With DFT-HSE06, we obtain for Be2PtSe3 [P-3m1] a calculated band gap of 0.0 eV.